First-principles data

## SnNi2La2SiC2 in P4mm
WC results
atomic volume: 17.4 Å3/atom

## ZnWSe4 in Pnc2
DFT-PBEsol results
atomic volume: 20.9 Å3/atom